r2SCAN+rVV10 gives C$_{11}$H$_{18}$O$_{3}$ in P2$_{1}$, no. 4 an electron mass (along b) of 2.5 m_e and an electron mass (along a) of 3.0 m_e.
DFT (r2SCAN) predicts that Au$_{4}$GaMg$_{2}$ in C2/m, no. 12 has a permittivity at 633 nm (ε1) of -14 and a permittivity at 633 nm (ε2) of 21.
DFT (r2SCAN) gives La$_{3}$Mg$_{4}$Pt$_{4}$ in Immm, no. 71 a nearest neighbours (Mg–Pt) of 2.69 Å and a nearest neighbours (La–Pt) of 3.04 Å.
r2SCAN+rVV10 gives Dy$_{3}$NTe$_{3}$ in P2$_{1}$/c, no. 14 an electron density of states mass of 1.8 m_e, an effective density of conduction states at 300 K of 5.9e+19 per cm³, a distance to the next conduction band of 0.08 eV, a hole mass of 0.44 m_e, a hole density of states mass of 0.52 m_e and an effective density of valence states at 300 K of 9.3e+18 per cm³.
DFT (r2SCAN) gives Ni$_{2}$SrZn in R3m, no. 160 a resistivity times mean free path along worst axis of 36.0 ×10⁻¹⁶ Ω m².
DFT (r2SCAN) predicts that type-II clathrate CsNa$_{2}$Si$_{17}$ has an absorption of a small sphere in water (400 to 700 nm) of 3.3 μm²/μm³ and an absorption of a small sphere in water (700 to 1350 nm) of 14 μm²/μm³.
r2SCAN+rVV10 gives Cl$_{6}$Cs$_{2}$RbRh in Fm$\bar{3}$m, no. 225 a highest NQR line (Cl) of 17.7 MHz.
r2SCAN+rVV10 predicts that C$_{16}$H$_{13}$NO$_{3}$ in P$\bar{1}$, no. 2 has an electrons per atom (filled shells, N 2p) of 3.6 and a band centre from the valence band top (filled shells, N 2p) of -3.56 eV.